Computed values

formula & symmetry & theory & remark & highest-frequency Γ mode without LO–TO splitting [cm^-1] \\
\hline
InCu7O4 & C2/m & GGA-PBEsol & without LO-TO splitting & 655 \\